When tetragonal Y₃Pt₅Se [P4/nmm, No. 129] is calculated with r2SCAN meta-GGA, the degree of elongation of the equilibrium particle shape is 1, the ECS flatness is 3.63, the fraction of the Wulff shape covered by the predominant {hkl} family is 64 %, the surface energy weighted by Wulff facet area fractions is 0.72 J/m², the formation energy of a 5 nm nanoparticle is -1.175 eV per atom and the sphericity of the Wulff shape is 0.70. We ran r2SCAN meta-GGA on face-centered cubic Al and found that its degree of elongation of the equilibrium particle shape is 1, its ECS flatness is 1, its surface energy weighted by Wulff facet area fractions is 0.99 J/m², its formation energy of a 5 nm nanoparticle is 0.128 eV per atom and its sphericity of the Wulff shape is 0.94. Experiment gives Al (Fm-3m) a mean surface energy of 0.98 J/m² (crystal-vapor). When orthorhombic CaIrO₃ [Pnma, No. 62] is calculated with r2SCAN meta-GGA, the degree of elongation of the equilibrium particle shape is 1.04, the ECS flatness is 1.07, the fraction of the Wulff shape covered by the predominant {hkl} family is 29 %, the surface energy weighted by Wulff facet area fractions is 1.43 J/m², the formation energy of a 5 nm nanoparticle is -1.731 eV per atom and the sphericity of the Wulff shape is 0.94. When monoclinic ThSb₃N [P2₁/m, No. 11] is calculated with r2SCAN+rVV10, the degree of elongation of the equilibrium particle shape is 1.37, the ECS flatness is 1.2, the fraction of the Wulff shape covered by the predominant {hkl} family is 29 %, the surface energy weighted by Wulff facet area fractions is 0.62 J/m², the formation energy of a 5 nm nanoparticle is -0.691 eV per atom and the sphericity of the Wulff shape is 0.86. We ran r2SCAN meta-GGA on MnNi5 [Cmmm] and found that its degree of elongation of the equilibrium particle shape is 1.02, its ECS flatness is 1.01, its surface energy weighted by Wulff facet area fractions is 2.28 J/m², its formation energy of a 5 nm nanoparticle is 0.072 eV per atom and its sphericity of the Wulff shape is 0.94. We ran r2SCAN meta-GGA on monoclinic Ta₈N₁₃ [C2/m, No. 12] and found that its degree of elongation of the equilibrium particle shape is 1.06, its ECS flatness is 1.22, its fraction of the Wulff shape covered by the predominant {hkl} family is 48 %, its surface energy weighted by Wulff facet area fractions is 1.21 J/m², its formation energy of a 5 nm nanoparticle is -1.103 eV per atom and its sphericity of the Wulff shape is 0.87. We ran r2SCAN meta-GGA on tetragonal CsLa₅Ni₁₂Ge₁₂ [P4/mmm, No. 123] and found that its degree of elongation of the equilibrium particle shape is 1, its ECS flatness is 3.71, its fraction of the Wulff shape covered by the predominant {hkl} family is 65 %, its surface energy weighted by Wulff facet area fractions is 0.58 J/m², its formation energy of a 5 nm nanoparticle is -0.450 eV per atom and its sphericity of the Wulff shape is 0.69. When rossite CaV₂O₆·4H₂O is calculated with r2SCAN meta-GGA, the degree of elongation of the equilibrium particle shape is 1.2, the ECS flatness is 1.01, the fraction of the Wulff shape covered by the predominant {hkl} family is 20 %, the surface energy weighted by Wulff facet area fractions is 0.34 J/m², the formation energy of a 5 nm nanoparticle is -1.772 eV per atom and the sphericity of the Wulff shape is 0.90.